BiMg₂P₃Sr₄ in Cm, No. 8 by PET-OMat-S (machine-learned potential) → shear sound speed (polycrystalline) 2.470 km/s, elastic Debye temperature θD 264.2 K
CrRu₁₀V in P1, No. 1 by MACE-MPA-0 (machine-learned potential) → shear sound speed (polycrystalline) 3.747 km/s, elastic Debye temperature θD 519.0 K
Co₄FeNi₆Pt in Immm, No. 71 by PET-OMat-S (machine-learned potential) → shear sound speed (polycrystalline) 2.962 km/s, elastic Debye temperature θD 438.1 K
Co₂IrMn₃Si₆ in C2/m, No. 12 by r²SCAN → shear sound speed (polycrystalline) 3.531 km/s, elastic Debye temperature θD 531.5 K
Ga₂Li₂S₃Se in C2, No. 5 by PET-MAD-S 1.6+D3(BJ) (machine-learned potential) → shear sound speed (polycrystalline) 2.604 km/s, elastic Debye temperature θD 316.8 K
Ca8CuNi3 in Pm by PET-OMat-S (machine-learned potential) → shear sound speed (polycrystalline) 2.253 km/s, elastic Debye temperature θD 243.3 K
Fe₄P₄TaV₃ in Pm, No. 6 by PET-OMat-S (machine-learned potential) → shear sound speed (polycrystalline) 4.022 km/s, elastic Debye temperature θD 585.2 K
Co₂IrRh₃Ru₄ in C2, No. 5 by PET-OMat-S (machine-learned potential) → shear sound speed (polycrystalline) 3.490 km/s, elastic Debye temperature θD 486.2 K
Ba₄Ge₃Mg₄Si in Pm, No. 6 by GGA-PBEsol → shear sound speed (polycrystalline) 2.321 km/s, elastic Debye temperature θD 254.1 K
Nb₂Si₆Ti in C222, No. 21 by GGA-PBEsol → shear sound speed (polycrystalline) 5.221 km/s, elastic Debye temperature θD 707.4 K
CdLi₂Se₃SiTe in Cm, No. 8 by PET-OMAD-S (machine-learned potential) → shear sound speed (polycrystalline) 1.766 km/s, elastic Debye temperature θD 202.1 K
CrGaTaV₅ in Pmm2, No. 25 by MACE-MPA-0 (machine-learned potential) → shear sound speed (polycrystalline) 2.750 km/s, elastic Debye temperature θD 379.9 K
S₂SbSc₄Te in P2/m, No. 10 by HSE → shear sound speed (polycrystalline) 3.368 km/s, elastic Debye temperature θD 402.8 K
Be2Cu4SiGeSe8 in Imm2 by PET-OMAD-S (machine-learned potential) → shear sound speed (polycrystalline) 2.328 km/s, elastic Debye temperature θD 287.2 K
Cu₅NiPt in P1, No. 1 by PET-OMat-S (machine-learned potential) → shear sound speed (polycrystalline) 2.239 km/s, elastic Debye temperature θD 325.0 K
Cd₃HgSeTe₄Zn in Pm, No. 6 by Stillinger-Weber (force field) → shear sound speed (polycrystalline) 1.795 km/s, elastic Debye temperature θD 189.4 K
AsCa₆Cu₆P₃Sb₂ in P6̄, No. 174 by PET-OMAD-S (machine-learned potential) → shear sound speed (polycrystalline) 3.010 km/s, elastic Debye temperature θD 376.2 K
LaLuSi₈Y₆ in Cm, No. 8 by PET-OMat-S (machine-learned potential) → shear sound speed (polycrystalline) 3.391 km/s, elastic Debye temperature θD 398.0 K
Cd₂HgS₄Zn in Amm2, No. 38 by Stillinger-Weber (force field) → shear sound speed (polycrystalline) 2.456 km/s, elastic Debye temperature θD 284.3 K
As₄Cd₄Ge₃P₄Si in P1, No. 1 by SevenNet-l3i5 (machine-learned potential) → shear sound speed (polycrystalline) 2.139 km/s, elastic Debye temperature θD 246.4 K
Ba₄MgSi₄Sr₃ in Pm, No. 6 by r²SCAN → shear sound speed (polycrystalline) 2.062 km/s, elastic Debye temperature θD 210.6 K
CdSSeTeZn₂ in I2₁2₁2₁, No. 24 by PET-OMat-S (machine-learned potential) → shear sound speed (polycrystalline) 1.968 km/s, elastic Debye temperature θD 229.0 K
MgN₈W₄Zn₃ in C2/m, No. 12 by PET-OMAD-S (machine-learned potential) → shear sound speed (polycrystalline) 3.066 km/s, elastic Debye temperature θD 478.5 K
MoSb₃W in Cm, No. 8 by PET-MAD-S 1.6 (machine-learned potential) → shear sound speed (polycrystalline) 2.463 km/s, elastic Debye temperature θD 293.0 K
BaCoLa₂O₁₂SrTe₂ in R3, No. 146 by r²SCAN → shear sound speed (polycrystalline) 2.853 km/s, elastic Debye temperature θD 398.7 K
Co₄CuFePd₃Pt₃ in Pm, No. 6 by EAM (force field) → shear sound speed (polycrystalline) 2.128 km/s, elastic Debye temperature θD 304.1 K
Ni₆TaV₂Zn₃ in Cmmm, No. 65 by HSE → shear sound speed (polycrystalline) 3.053 km/s, elastic Debye temperature θD 442.1 K
Sr4Ca2SnGeTe8 in C2/m by PET-OMat-S (machine-learned potential) → shear sound speed (polycrystalline) 2.117 km/s, elastic Debye temperature θD 214.0 K
Ir₅Mo₂Pt in Amm2, No. 38 by MACE-MPA-0 (machine-learned potential) → shear sound speed (polycrystalline) 3.148 km/s, elastic Debye temperature θD 427.5 K
Ba3CaMg4P4H4 in I4mm by PET-OMat-S (machine-learned potential) → shear sound speed (polycrystalline) 2.655 km/s, elastic Debye temperature θD 316.4 K
Ca₄MgO₆Sr in C2/m, No. 12 by SevenNet-l3i5+D3(BJ) (machine-learned potential) → shear sound speed (polycrystalline) 4.271 km/s, elastic Debye temperature θD 590.1 K
CsRbKCdF5 in Imm2 by SevenNet-l3i5 (machine-learned potential) → shear sound speed (polycrystalline) 1.821 km/s, elastic Debye temperature θD 218.4 K